At the EAM (force field) level, Fe2CoPt (#63) (under +4.5% shear between [010] and [100]) shows an energy relative to the unstrained cell of 9.516 meV/atom and a shear stress of 5.858 GPa.